Crystal & Space group & System & Functional & Surface formation energy [J/m^2] \\
\hline
Zr$_3$N(10$\bar{1}$0) surface & R$\bar{3}$c, #167 & 8.1-Å-thick slab & MACE-MPA-0 (machine-learned potential) & 1.91 \\